Calculated properties

Within revPBE, SrLi4CTe (R3m) (at 6 GPa) (remark: doubtful: the gap is so narrow that the bands may be crossed or inverted) is found to have a computed direct gap Eg,dir of 0.664 eV.
TaNbO5 (P2_1/m) ((001) biaxial strain, ε∥ = +1.6%, ε⊥ = 0) was studied in GGA-PBE, where its computed direct gap Eg,dir equals 2.926 eV.
Within LDA, GaAlN2 (P3m1) (under biaxial strain of -0.8% in the (10-10) plane) is found to have a computed direct gap Eg,dir of 2.654 eV.
Within HSE06@PBE, Pb2LaNbO6 (Fm-3m) is found to have a computed direct gap Eg,dir of 2.850 eV.
Within HSE06@PBE, Ge3SiO8 (R-3) ((10-10) biaxial strain, ε∥ = -3%, ε⊥ = 0) is found to have a computed direct gap Eg,dir of 4.381 eV.
calcite-type InBO3 (R-3c) (under biaxial strain of -3% in the (10-10) plane) was studied in HSE06@PBE, where its computed direct gap Eg,dir equals 5.366 eV.
SnS2 (I-42d) was studied in GW (G0W0 from LDA), where its computed direct gap Eg,dir equals 2.623 eV. Experiment gives SnS2 (CdI2 type (C6), P-3m1) a smallest direct gap of 2.88 eV (direct transition, optical absorption).
Within GW (G0W0 from PBE), GeTiO3 (P4mm) is found to have a computed direct gap Eg,dir of 4.326 eV.